Calculated properties

crystal	case	functional	remark	zero-point energy correction to the forward activation energy, with hydrogen [eV]	ΔE_ZPE‡ (forward, D) [eV]	zero-point contribution to the barrier of the back reaction with hydrogen [eV]	ΔZPE of the reverse barrier with deuterium [eV]	ΔZPE of reaction for H [eV]	ZPE correction to ΔE_rxn with D in place of H [eV]
•C≡Si3 defect near the interface of SiO2 on polar-face 4H-SiC in model 3	0.8 Å into the 4H-SiC from interface 2, the C face, (000-1), of 4H-SiC against SiO2, total charge +1, reaction: C-H → bare C + H in a nearby bond	r²SCAN	one path at one site in one model; the bonds that change differ from those named; only H's modes are counted; the same calculation in HSE06 missed its lab check	-0.146	-0.104	-0.120	-0.085	-0.026	-0.018
dangling bond of N3≡Ga• type near the Al0.25Ga0.75N(0001)/Al2O3 interface	0.9 Å into the Al0.25Ga0.75N from interface 1, the Ga face, (0001), of Al0.25Ga0.75N against Al2O3, total charge 0, reaction: Ga-H + H′2 → Ga-H′ + HH′	r²SCAN	one path at one site in one model; only H's modes are counted; not checked against measurements	-0.053	-0.037	-0.039	-0.027	-0.014	-0.010